| crystal | space group | system | functional | remark | result |
|---|---|---|---|---|---|
| Ti2InN | R3m | - | AM05 | - | E_f -1.26 eV/atom |
| LiFeF4 | Cmmm | ε_[100] = +0.8%, uniaxial | r2SCANh | - | net magnetic moment μ 0.00 μB/atom |
| YMgLa2 | Fm-3m | - | optB88-vdW | - | V/N 32.3 Å^3/atom |
| Pb4MgS3Se2 | I4mm | - | PBEsol+SOC | doubtful: it includes the strain energy of another functional's geometry | E_f -0.61 eV/atom |